Calculated properties

Q: What does HSE06 give for Al on Si's site with added H near the interface of nitrided SiO2 on the polar faces of 4H-SiC (Si-face 4H-SiC(0001)/nitrided SiO2 interface 1, 5.8 Å on the 4H-SiC side) (remark: one site in one model)?
A: The net spin moment (charge state +1) is 1 μB and the largest Hirshfeld spin of one atom, on C (charge state +1) is 0.27 μB.

Task: estimate the HSE06 result for an interfacial As dangling bond backed by two Ga and one Al, with F added, in Al2O3 on As-terminated GaAs(001) (GaAs side of interface 2 with Al2O3 (lower GaAs(001) face, As-terminated), distance 1.0 Å) (remark: one site in one model; the passivant doesn't stay bonded at the defect; the defect moves or rebonds away from this site).
Answer: net spin moment (charge state -1) 1 μB, length of the F atom's shortest bond, to Al (charge state -1) 1.734 Å, intrinsic atomic orbital (IAO) charge of the F atom (charge state -1) -0.60 e and largest Hirshfeld spin of one atom, on As (charge state -1) 0.69 μB